DFT-PBE predicts that Ni9Se6S2 (Fm-3m, No. 225) has a mass per unit volume of 6.26 g cm⁻³, an energy relative to the most stable decomposition products of 4 meV atom⁻¹, a cohesive energy per atom of 4.11 eV per atom and a N(EF) of 1.04 per eV per atom. In experiments on Tm(OH)3 (P63/m), the density is 6.28 g/cm³. optB86b-vdW predicts that Tm(OH)3 (R3c, No. 161) has a mass per unit volume of 5.09 g cm⁻³ and an energy relative to the most stable decomposition products of 60 meV atom⁻¹. r2SCAN+U+rVV10 predicts that CsTi2ICl4 (Cmmm, No. 65) has a mass per unit volume of 3.45 g cm⁻³. DFT-PBE predicts that YB3C3 (Pm-3n, No. 223) (no spin) has a mass per unit volume of 4.71 g cm⁻³ and a cohesive energy per atom of 6.71 eV per atom. DFT-r2SCAN predicts that Ti4Be3Si3 (Pmmm, No. 47) has a mass per unit volume of 3.86 g cm⁻³, a cohesive energy per atom of 5.00 eV per atom and a N(EF) of 0.39 per eV per atom. DFT-r2SCAN gives CuZnGaS3 (C222, No. 21) a mass per unit volume of 4.32 g cm⁻³ and a cohesive energy per atom of 3.64 eV per atom. Experimentally, MnSe2O5 (ZnSe2O5 type, Pbcn) has a density of 4.2 g/cm³ (single crystal). r2SCAN+U predicts that MnSe2O5 (C2/c) has a mass per unit volume of 4.27 g cm⁻³ and an energy relative to the most stable decomposition products of -18 meV atom⁻¹. As measured, AlO(OH) (Pmn21) has a density of 3.533 g/cm³ (δ). DFT-r2SCAN predicts that AlO(OH) (Pmn21) has a mass per unit volume of 3.53 g cm⁻³, an energy relative to the most stable decomposition products of 26 meV atom⁻¹ and a cohesive energy per atom of 5.37 eV per atom.